Compound & Space group & System & Method & Remark & Result \\
\hline
Si dangling bond (backed by three O) with added OH near the interface of SiO2 on Si0.5Ge0.5(001) strained to Si & - & d_int = 3.2 Å (in a-SiO₂, from interface #2) & DFT-HSE06 & one site in one model; the site was built around H, so may be tight; a lower structure may be missing; not checked against measurements & reaction energy for passivation exchanging atoms with gas-phase O₂ and H₂, Fermi level at mid-gap of Si₀.₅Ge₀.₅, exothermic negative -5.48 eV; passivation energy using H₂O, liberating 1/2 H₂, negative when exothermic, with EF at gap centre of Si₀.₅Ge₀.₅ -2.86 eV \\
β-Ga₂O₃(100) slab in vacuum (6 cation layers, bulk space group C2/m) & - & indexed on a 12.2 × 3.0 × 5.8 Å cell, 2×1 cell, bare, doped with 1 Sn for Ga and 1 N for O per 35 Å² cell, dopants in the second cation layer & r2SCAN+rVV10 & not checked against measurements & shortest interatomic distance between Sn and N 2.05 Å; mean change of the bond vectors well away from the dopants 0.01 Å \\
wurtzite GaN & P63mc & Al on Ga's site next to Li on Ga's site, charge 0, spin 1, about C1 symmetry, nucleus: N with 3 Ga at 1.95 Å and 1 Li at 2.32 Å, with the most spin, mean of 2 alike & DFT-HSE06 & - & local p-channel spin population (PAW-sphere projection) 0.505 electrons \\
In_i point defect near the interface of a-Al₂O₃ on a-InGaZn₄O₇ & - & 4.6 Å into the amorphous Al2O3 from interface 1, bonded to 5 O at charge +3, bonded to 1 Al + 3 O at charge +1 & TASK & one site in one model; includes a wider rearrangement of the stack; not converged with the cell's size; the same calculation in HSE06 missed its lab check & defect level (+3/+1) above EV of a-InGaZn₄O₇ 1.88 eV \\
a-InGaZnO (In:Ga:Zn = 2:3:1) & - & Ga atom (bonded to 4 O; 2.95 Å from the defect) at an O vacancy (charge +2; the missing O was bonded to 1 In and 2 Ga; nearest metals In at 1.9 Å, Ga at 2.5 Å, Ga at 2.6 Å, Ga at 3.0 Å and Ga at 3.3 Å) & HSE06 on r2SCAN geometries & such values missed their lab check; a learned potential made the glass & NQCC C_Q for Ga-71 16.3 MHz \\
zinc-blende GaSb & F-43m & Be on Ga's site next to Te on Sb's site, in its lowest form at each charge & DFT-r2SCAN & not checked against measurements & diagonal component of the isotropic elastic dipole tensor, P11 = P22 = P33 (charge state 0, positive for lattice expansion) -3.8 eV \\
bare Ir(111) & - & band of the symmetric C-H stretch of CH3 bonded to Si (3 modes per cell) at the reacting site before the step Cl* + SiMe3* → SiMe3Cl (earlier: SiMe3Cl dissociates at its bond to Cl), 1.0 nm² cell & DFT-PBEsol & - & d_avg of the bonds involved in the stretching mode 1.107 Å \\
clean TiC(100) & - & ordered monolayer of the carboxylic acid C5H10O2 (R-COOH → RCOO* + ½ H2, R = butyl), 3.57 molecules/nm², 1 per cell & rev-vdW-DF2 & not checked against measurements & per-molecule reaction energy ΔEr (from the uncoated surface and gaseous reactant, ΔEr < 0 favorable) -1.31 eV; area-normalised energy of reaction between the uncoated substrate and the vapour (negative when exothermic) -4.7 eV/nm²; Φ_bare 4.68 eV \\
diamond cubic Si & No. 227 & complex formed by a substitutional Al impurity and Ni in an interstitial position (Al_Si–Niᵢ), total magnetic moment 1 μB for q = 0 and 0 μB for q = -1 & DD-r2SCAN & other motions may carry the capture; such barriers missed their lab check, and real ones can be far lower & ΔEb for e⁻ capture (Marcus), initial charge state 0 0.40 eV \\
beta-Ga₂O₃ & No. 12 & Pb dopant on a Ga site (Pb_Ga), gallium site having 6 oxygen neighbours, mean distance 2.00 Å, excess of spin-up over spin-down worth 0 μB at charge +1 and 1 μB at charge 0 & HISS & one charge is never the lowest (negative U); the host also self-traps holes; such values missed their lab check & photon energy of vertical emission on hole capture at charge 0, if radiative 2.75 eV \\
third transition state in the aqueous cleavage of the Si-N bond of Si(NHSiH3)(NH2)2-NHSiH3 (a cluster model of silicon nitride) by HF with H3PO4 & - & 3 further explicit waters, etchant at 1 mol/L, its parts already together, associative path; at this point: 2 H transfers & B3LYP-D4/C-PCM & - & silicon–nitrogen separation along the bond to the leaving group 1.862 Å; magnitude of the imaginary vibrational frequency 796 cm^-1 \\
Langmuir–Hinshelwood step SiH₄* + Cl* → SiH₃* + HCl* on Cl-precovered (9.1 Cl per nm²), Si-terminated NbSi₂(10-12) & - & 1.53 nm² surface supercell & optB88-vdW//rev-vdW-DF2 & the same calculation in rev-vdW-DF2 missed its lab check on clean surfaces' barriers; the layer has a lower arrangement that the search missed; the barrier may be too high, as the path starts above the reactants' lowest state; the surface itself rearranges; the layer rearranges into a higher form than its reference, and a lower one may exist; the search may have missed a lower arrangement of the layer; may include a further rebuilding of the surface; it binds differently on the clean surface; the clean surface's value is doubtful & ΔΔE_TS (covered − clean, each vs. gas phase) 2.25 eV \\
one Se atom on free-standing monolayer h-BN with a four-atom hole (one B and its three neighbours) & - & at the TS for diffusion through the layer & r2SCAN+rVV10 & bonds of the sheet break open & net spin magnetisation 0.00 μ_B \\
O-modified Ru(0001) (7.9 O nm⁻² added to the bare surface) & - & recoil ejection of Ru from the surface, single MD trajectory, 11.2 eV outward normal recoil of Ru (9 Ru-Ru, 2 Ru-O surface bonds, depth 1.16 Å below the top atom), cell area 0.76 nm², 0 K & r2SCAN molecular dynamics & - & net upward shift of the ruthenium atom 13.16 fs into the trajectory 0.58 Å; net upward shift of the ruthenium atom 24.64 fs into the trajectory 1.03 Å; net upward shift of the ruthenium atom 39.64 fs into the trajectory 1.56 Å; net upward shift of the ruthenium atom 53.09 fs into the trajectory 2.01 Å; net upward shift of the ruthenium atom 70.82 fs into the trajectory 2.53 Å; net upward shift of the ruthenium atom 91.82 fs into the trajectory 3.04 Å \\
HfZrO₄ & No. 7 & complex formed by an Al dopant on a Zr site and H in an interstitial position (Al_Zr–Hᵢ), polar orthorhombic phase, Hf and Zr in alternate (001) planes, charge +1, spin 1/2, about C1 symmetry, nucleus: Zr with 7 O at 2.04 to 2.25 Å, 2.04 Å from the atom with the most spin & DFT-HSE06 & a lower, rearranged state exists & e²qQ/h (⁹¹Zr) 32.3 MHz; electric field gradient asymmetry parameter 0.12; site spin magnetisation (Voronoi-cell integration) -0.019 electrons; s-orbital spin population in the atom's PAW sphere -0.004 electrons; local p-channel spin population (PAW-sphere projection) -0.001 electrons; Nd↑ − Nd↓ in the atom's PAW sphere -0.014 electrons \\
splitting of adsorbed Al(CH₃CH(CH₂)CH₃)(CH₂CHCH₂) into surface-bound Al(CH₃CH(CH₂)CH₃) and CH₂CHCH₂ fragments on the aluminum-terminated (100) face of NiAl & - & - & RPBE//rev-vdW-DF2 & - & activation barrier relative to the adsorbed reactant 0.48 eV \\
fluorine-terminated bixbyite-type Y₂O₃(111) with a F surface density of 3.1 nm⁻² & - & top Y atom (originally bonded to 3 O and 3 F) carrying 2 HCOO (the surface has 2 F fewer), surface unit cell of 1.94 nm² & r2SCAN+rVV10 & a state may be metastable & Bader charge of the Y atom 2.22 e; total Bader charge on the ligands -1.66 e; distance the Y atom is displaced outwards -0.07 Å; shortest Y–surface bond length 2.16 Å; residual coordination number of the Y atom to the surface 4 \\
corundum (Al₂O₃) & - & Pb dopant on an Al site (Pb_Al), total magnetic moment 1 μB for q = 0 and 0 μB for q = -1 & r2SCAN + one-dimensional multiphonon theory with HSE06 coupling & other routes probably dominate; such values missed their lab check badly, and real capture can be far faster & hole capture cross-section σp at 300 K via direct multiphonon emission, defect charge q = -1 before capture 3.8e-23 cm² \\
α-In₂Se₃-type Ga₂SeTe₂ QL, atomic order Se-Ga-Te-Ga-Te (bottom first) & - & AbBaC stacking (polar) at the polar form's lattice, energy zero at the polar form with the 4-fold metal below & DFT (LDA) & not checked against measurements; rough, as the gap is nearly or fully closed; the gap closes away from the polar form, so it's sensitive to the k-mesh & energy relative to the polar form 4.86 meV per 5-atom cell \\
Ba-substituted polar orthorhombic Hf₀.₅Zr₀.₅O₂ with Ba on 6.25% of cation sites and 3.12% of the O sites vacant to compensate it & - & Hf₁₅Zr₁₅Ba₂O₆₂ SQS (one configuration), (111) film strained biaxially by 0%, collective polarization reversal, anions crossing the cation planes, Pbcm-mediated & DFT (LDA) & not checked against measurements & energy barrier for polarization reversal 126.0 meV per formula unit; energy of the switched state relative to the initial state, with the dopant sites unchanged -0.2 meV per formula unit; ferroelectric polarization Ps along c, half of the total reversal 2P_s 60.0 μC cm⁻² \\
a-InGaZnO₄ (cooling rate 3 K/ps) & - & O atom (bonded to 2 In, 1 Ga and 1 Zn; 3.57 Å from the defect) at an O vacancy with one H 2.9 Å away (charge -1; as H on metal; the missing O was bonded to 3 In; the metals nearest to the vacant site are In at 1.9 Å, In at 1.9 Å, In at 2.0 Å, Zn at 2.9 Å and Ga at 3.5 Å) & LAK on r2SCAN geometries & such values missed their lab check; a learned potential made the glass; metals trap two of the electrons, and in HSE06 such forms are almost never as stable as charge +1; includes a lasting rearrangement of the glass & C_Q(¹⁷O) -2.47 MHz \\
reaction CpH* → (Cp)* + H* on Mo/Si-terminated tetragonal MoSi2(110) & - & - & RPBE//rev-vdW-DF2 & not checked against measurements & reaction energy with each species adsorbed separately 0.49 eV \\
pristine TiN(100) & - & Si atom (bonded to C and 3 Cl, and to N of the surface) of intact adsorbed SiMeCl3, surface concentration Γ = 0.86 nm⁻² & r2SCAN ΔSCF on r2SCAN+rVV10 geometries & its lab check passed, but had no case like this; at best metastable, as a reacted form is lower & Si 2p3/2 core-level binding energy (CLBE, Fermi-level reference, aligned to one measured peak) 102.44 eV \\
CH₂C(O)CHC(CH₂)O(ads) on Rh(100) & - & - & optB88-vdW//rev-vdW-DF2 & the same calculation in rev-vdW-DF2 missed its lab check & ΔEf (vs. CH₄(g), H₂O(g), H₂(g)) 3.82 eV \\